Calculated properties

bare W(110), reaction SiH(NMe2)3 → Si(NMe2)3* + H* (SiH(NMe2)3 = tris(dimethylamino)silane) at a full inhibitor layer of (dimethylamino)trimethylsilane (bound by SiMe3(NMe2) → SiC5H14N* + ½ H2; 2.0 per nm²), 1.48 nm² cell by r2SCAN+rVV10 (remark: not checked against measurements; from a constrained structure, not a true saddle) -> ETS − E(separated reactants) 0.99 eV, ΔE‡ (from the adsorbed state) 1.61 eV